First-principles data

We ran r2SCAN on r2SCAN+rVV10 geometries on a surface N atom (bonded to H and 2 Si, and to Hf of the adsorbate; donating an H bond to N; 2.1 Å below the adsorbate-free surface's top heavy atom) beside the adsorbed product of the step N-H* + Hf(NMe2)4 → N-Hf(NMe2)3* + HNMe2 on amorphous Si3N4 with 4.3 NH2 and 4.3 NH per nm² (coverage 0.86 per nm²) (remark: one small patch, and a learned potential made the glass; the surface is metastable, as it has a lower form; the product may have lower forms) and found that its Bader charge of N (ground state) is -1.94 e and its Bader charge of N (with the core hole, counting its charge) is -1.58 e.